Mg2Fe3Ni9P7 in P-6 was studied in DFT-r2SCAN, where its K0 equals 165 GPa.
MnAl in Pmma was studied in DFT-r2SCAN, where its K0 equals 92 GPa.